DFT results

[DFT-PBEsol] PtZr3S6Se2 (R-3m), +1.6% uniaxial strain along [0001], other dimensions held: E(ε) − E(0) = 1.229 meV per atom, axial stress under uniaxial loading (tensile positive) = 1.182 GPa
[DFT-r2SCAN] monoclinic BaMg₂Si₂O₇ (C2/c), (001) biaxial strain, ε = +4.5%: E(ε) − E(0) = 10.91 meV per atom, mean in-plane stress σ_∥ (positive = tensile) = 1.360 GPa
[BEEF-vdW] tetragonal NbAs (I4₁md), uniaxial [110] strain of -2.25%: E(ε) − E(0) = 9.104 meV per atom, axial stress under uniaxial loading (tensile positive) = -7.410 GPa
[rev-vdW-DF2] trigonal Hf₂Zr₂SSe₇ (P3m1), (0001) biaxial strain, ε = +3%: E(ε) − E(0) = 17.60 meV per atom, mean in-plane stress σ_∥ (positive = tensile) = 3.676 GPa